Calculations on Mn_Ga–B_Ga in wurtzite gallium nitride [P6₃mc, No. 186] (charge +2, spin 1, about Cs symmetry, nucleus: Mn with 4 N at 1.69 to 1.85 Å, part of the defect and with the most spin) with PBEsol on HSE06 geometries (remark: transition-metal guests' couplings missed their lab check; the orbital term is left out, and may be large) yield an isotropic ⁵⁵Mn hyperfine coupling a of -82.5 MHz and an axial ⁵⁵Mn hyperfine coupling b (A∥ = a + 2b) of -27.6 MHz.

Calculations on interstitial O in amorphous In-Ga-Zn oxide (In:Ga:Zn = 10:1:1) (at a site where it rests at charge 0 as a peroxide ion, with O bonded to In at 2.12 Å, Ga at 2.15 Å, and O bonded to In at 2.17 Å, In at 2.18 Å, Fermi level at the conduction band minimum, against ½O2) with r²SCAN (remark: a learned potential made the glass; not checked against measurements, and a related check on crystals missed; one site in one model; includes a lasting rearrangement of the glass) yield a formation energy (charge -2) of -0.49 eV.